First-principles data

CdZnS2 in P-4m2, #115 by r2SCAN meta-GGA -> lowest optical phonon frequency at Γ (imaginary shown as negative) 71.29 cm-1
In3GaN4 in C2/m, +1.6% biaxial strain in the (001) plane, other dimensions held by DFT (PBEsol) (remark: doubtful: the gap is so narrow that the bands may be crossed or inverted) -> calculated direct band gap 0.674 eV
Ni2InSb in Pmn21, -1% uniaxial strain along [100] by DFT (PBE) -> volume 17.2 Å³/atom
HgSnSeTe in R3m, #160 by DFT (PBEsol) (remark: doubtful) -> mean Fermi velocity ⟨v_F⟩ 8.062 10⁵ m/s
TiPd2Cd in P4/mmm, #123 by r2SCAN meta-GGA (remark: doubtful: it includes the strain energy of another functional's geometry) -> formation energy per atom -0.53 eV per atom
Al4P3As in R3m, #160, +2.25% shear, axes [1-100] and [0001] by DFT (PBE) -> electron band mass 0.33 m_0
TiTaW2Mo4 in P4/mmm, #123, +0.75% equibiaxial strain in (001) by PET-OMAD-S (machine-learned potential) -> strain energy 2.117 meV/atom, mean in-plane stress (negative in compression) 2.888 GPa
CuZnO2 in P-4m2 by HSE06 hybrid DFT -> magnetic moment 0.25 μB/atom